{"compound": "nickel tantalate", "space_group": "P-1", "system": "+2% equibiaxial strain in (001), other strain components zero", "method": "PET-OMat-S (machine-learned potential)", "strain energy [meV/atom]": 5.224, "average in-plane stress (σ_xx + σ_yy)/2 (tensile > 0) [GPa]": 2.922}
{"compound": "Mo2SSeTe2", "space_group": "P3m1", "system": "ε_biax = -1.5% in the (0001) plane", "method": "PBE+D3(BJ)", "strain energy [meV/atom]": 6.591, "average in-plane stress (σ_xx + σ_yy)/2 (tensile > 0) [GPa]": -3.253}
{"compound": "TiSi3O8", "space_group": "P3m1", "system": "ε_biax = +1.5% in the (10-10) plane", "method": "SevenNet-l3i5 (machine-learned potential)", "strain energy [meV/atom]": 4.707, "average in-plane stress (σ_xx + σ_yy)/2 (tensile > 0) [GPa]": 2.655}
{"compound": "TiHfPb2O6", "space_group": "Fm-3m", "system": "-2.25% equibiaxial strain in (001), other strain components zero", "method": "PBEsol", "remark": "doubtful", "strain energy [meV/atom]": 20.26}
{"compound": "tetragonal lanthanum orthoniobate", "system": "+2% equibiaxial strain in (001), other strain components zero", "method": "PET-OMAD-S (machine-learned potential)", "strain energy [meV/atom]": 9.520, "average in-plane stress (σ_xx + σ_yy)/2 (tensile > 0) [GPa]": 4.300}
{"compound": "SnSi5Ge6", "space_group": "P-4m2", "system": "+2.25% shear, axes [110] and [001]", "method": "GFN1-xTB (tight binding)", "strain energy [meV/atom]": 1.530, "shear component of the stress tensor [GPa]": 0.913}
{"compound": "ordered Ge0.25Si0.75", "space_group": "P3m1", "system": "ε_biax = +3% in the (0001) plane", "method": "PBE", "strain energy [meV/atom]": 22.87, "average in-plane stress (σ_xx + σ_yy)/2 (tensile > 0) [GPa]": 5.444}
{"compound": "Ga5N2As3", "space_group": "C2", "system": "ε_biax = -2% in the (100) plane", "method": "PET-OMat-S (machine-learned potential)", "strain energy [meV/atom]": 7.785, "average in-plane stress (σ_xx + σ_yy)/2 (tensile > 0) [GPa]": -3.531}
{"compound": "HgCdSTe", "space_group": "Pmm2", "system": "ε_biax = -0.5% in the (001) plane", "method": "PBE", "strain energy [meV/atom]": 0.248, "average in-plane stress (σ_xx + σ_yy)/2 (tensile > 0) [GPa]": -0.205}
{"compound": "LiAgCl2", "space_group": "R-3m", "system": "-1.6% uniaxial strain along [1-100]", "method": "SevenNet-l3i5 (machine-learned potential)", "strain energy [meV/atom]": 0.481, "σ (uniaxial, tension positive) [GPa]": -0.487}
{"compound": "BeGeCTe", "space_group": "I212121", "system": "uniaxial strain ∥ [100]: -0.8%", "method": "r2SCAN", "strain energy [meV/atom]": 0.375, "σ (uniaxial, tension positive) [GPa]": -0.818}
{"compound": "Ru2RbGe2", "space_group": "Fddd", "system": "ε_biax = -1% in the (100) plane", "method": "PET-MAD-S 1.6 (machine-learned potential)", "strain energy [meV/atom]": 1.896, "average in-plane stress (σ_xx + σ_yy)/2 (tensile > 0) [GPa]": -1.391}
{"compound": "Mo4HfZrN6", "space_group": "P-3m1", "system": "uniaxial strain ∥ [0001]: -2%", "method": "PET-MAD-S 1.6 (machine-learned potential)", "strain energy [meV/atom]": 5.912, "σ (uniaxial, tension positive) [GPa]": -8.591}
{"compound": "ScInAlN3", "space_group": "I4mm", "system": "+1.5% biaxial strain in the (001) plane, other dimensions held", "method": "PET-OMat-S (machine-learned potential)", "strain energy [meV/atom]": 6.221, "average in-plane stress (σ_xx + σ_yy)/2 (tensile > 0) [GPa]": 5.654}
{"compound": "Ag3LiCl4", "space_group": "C2/m", "system": "ε_biax = -1.5% in the (001) plane", "method": "PBE", "strain energy [meV/atom]": 1.462, "average in-plane stress (σ_xx + σ_yy)/2 (tensile > 0) [GPa]": -0.577}
{"compound": "CdI2-type hafnium(IV) selenide", "system": "ε_biax = +3% in the (0001) plane", "method": "PBE+rVV10L", "strain energy [meV/atom]": 17.90, "average in-plane stress (σ_xx + σ_yy)/2 (tensile > 0) [GPa]": 3.585}
{"compound": "Ga3AlB4N4P4", "space_group": "P-6m2", "system": "ε_biax = +2% in the (0001) plane", "method": "PET-OMat-S+D3(BJ) (machine-learned potential)", "strain energy [meV/atom]": 19.55, "average in-plane stress (σ_xx + σ_yy)/2 (tensile > 0) [GPa]": 10.34}
{"compound": "In2GaAsSb2", "space_group": "Imm2", "system": "+2.25% uniaxial strain along [010], other dimensions held", "method": "PET-OMAD-S+D3(BJ) (machine-learned potential)", "strain energy [meV/atom]": 4.023, "σ (uniaxial, tension positive) [GPa]": 1.924}
{"compound": "TiSnBa2O6", "space_group": "Fm-3m", "system": "uniaxial strain ∥ [001]: -2%", "method": "rigid-ion Morse (force field)", "strain energy [meV/atom]": 2.921, "σ (uniaxial, tension positive) [GPa]": -3.575}
{"compound": "NiCo3Si4", "space_group": "P21", "system": "+4.5% equibiaxial strain in (100), other strain components zero", "method": "PBE", "strain energy [meV/atom]": 57.13, "average in-plane stress (σ_xx + σ_yy)/2 (tensile > 0) [GPa]": 16.26}
{"compound": "MgZn2S3", "space_group": "P3m1", "system": "+3% biaxial strain in the (0001) plane, other dimensions held", "method": "PET-OMAD-S+D3(BJ) (machine-learned potential)", "strain energy [meV/atom]": 17.68, "average in-plane stress (σ_xx + σ_yy)/2 (tensile > 0) [GPa]": 4.502}
{"compound": "PbSiCl6", "space_group": "P312", "system": "+0.75% shear, axes [11-20] and [0001]", "method": "PBE+D3(BJ)", "strain energy [meV/atom]": 0.002, "shear component of the stress tensor [GPa]": 0.002}
{"compound": "Sn4Ni3", "space_group": "C2/m", "system": "uniaxial strain ∥ [010]: +1%", "method": "PET-MAD-S 1.6 (machine-learned potential)", "strain energy [meV/atom]": 0.535, "σ (uniaxial, tension positive) [GPa]": 0.983}
{"compound": "AlGaAsSb", "space_group": "P3m1", "system": "ε_biax = -1.5% in the (0001) plane", "method": "PBE+D3", "strain energy [meV/atom]": 5.058, "average in-plane stress (σ_xx + σ_yy)/2 (tensile > 0) [GPa]": -2.009}
{"compound": "Al2GaInSb4", "space_group": "Pm", "system": "uniaxial strain ∥ [001]: -0.5%", "method": "PET-OMAD-S (machine-learned potential)", "strain energy [meV/atom]": 0.157, "σ (uniaxial, tension positive) [GPa]": -0.344}
{"compound": "lead(II) titanate", "space_group": "P4mm", "system": "+3.6% equibiaxial strain in (001), other strain components zero", "method": "vdW-DF-C09", "strain energy [meV/atom]": 35.32, "average in-plane stress (σ_xx + σ_yy)/2 (tensile > 0) [GPa]": 11.49}
{"compound": "β-YPS", "system": "uniaxial strain ∥ [001]: +1%", "method": "MACE-MPA-0 (machine-learned potential)", "strain energy [meV/atom]": 0.482, "σ (uniaxial, tension positive) [GPa]": 1.151}
{"compound": "ZnHg2PbTe4", "space_group": "Pmm2", "system": "+1% equibiaxial strain in (001), other strain components zero", "method": "PBEsol", "strain energy [meV/atom]": 1.579, "average in-plane stress (σ_xx + σ_yy)/2 (tensile > 0) [GPa]": 0.774}
{"compound": "LiBiCl6", "space_group": "R-3", "system": "+1% uniaxial strain along [0001]", "method": "PBEsol", "strain energy [meV/atom]": 0.118, "σ (uniaxial, tension positive) [GPa]": 0.264}
{"compound": "SnGeSi", "space_group": "P3m1", "system": "uniaxial strain ∥ [11-20]: -1%", "method": "GFN1-xTB (tight binding)", "strain energy [meV/atom]": 0.559, "σ (uniaxial, tension positive) [GPa]": -0.649}
{"compound": "TiSn3S5Se3", "space_group": "P3m1", "system": "-2.4% uniaxial strain along [1-100]", "method": "PBE+D3(BJ)", "remark": "doubtful: the cells may differ in a second way, such as a distortion that only some of them made, so their differences needn't come from the stated change", "strain energy [meV/atom]": 4.781}
{"compound": "BaCdSb2", "space_group": "I4/mmm", "system": "-4.5% biaxial strain in the (001) plane, other dimensions held", "method": "PBEsol", "strain energy [meV/atom]": 51.41, "average in-plane stress (σ_xx + σ_yy)/2 (tensile > 0) [GPa]": -6.621}